Q: What does SOGGA give for NbAg2Cu in P4/mmm (same cell size and shape as NbRu2Cu)?
A: The largest single-site spin moment (m_max) is 0.000 μB.

Q: What does r2SCAN+SOC give for Sn4PbGeSi2 in I-4?
A: The enthalpy of formation is 0.1 eV/atom.

Q: What does GGA-PBEsol give for HfMoSi in P-62m (on the lattice of TaMoSi)?
A: The intrinsic resistivity at 300 K is 73 μΩ-cm.

Q: What does HSE give for RbLaF4 in P4/mmm?
A: The CBM effective mass is 0.63 mₑ.